DFT results

## TiMo3Te8 (space group Pmm2)
MVS results
density of states within about 0.4 eV of the Fermi energy: 0.402 states/eV per atom